Calculated properties

W3MnB4 in #25 was studied in r²SCAN, where its density equals 13.55 g/cm³, its energy above competing phases equals 5 meV/atom, its cohesive energy equals 6.89 eV/atom and its states at Fermi level equals 0.30 per eV per atom.

Within the study of a defect (r2SCAN, against HSE06's band edges), an interstitial Al atom in Sr4Ti3O10 in #139 is found to have a defect's formation energy in mid-gap, under the growth that favours it of -2.34 eV and an interstitial's formation energy in mid-gap, from its element of -2.89 eV.

Within r²SCAN, the (100) surface of Mo6GeSi in Pm-3 (slab: large) is found to have an adsorption energy of H2O by r2SCAN of -0.85 eV, an adsorption energy of NH3 by r2SCAN of -1.06 eV and an adsorption energy of H2O less that of NH3 by r2SCAN of 0.211 eV.

Y3Mg2Cu3 in P63/mcm was studied in r²SCAN, where its density equals 4.93 g/cm³, its energy above competing phases equals 28 meV/atom, its cohesive energy equals 3.63 eV/atom and its states at Fermi level equals 0.82 per eV per atom.

The (10-1) face of FeRh6In3 in #11 was studied in r²SCAN, where its surface energy equals 1.65 J/m².

Within r²SCAN, TiRh5 in P4/mmm is found to have a volume of 13.9 Å³ per atom.

The (130) face of HfPtZn in #63 was studied in r²SCAN, where its work function equals 4.19 eV.

Within evGW0, Ba3SnO4 in #31 is found to have a calculated band gap of 3.68 eV.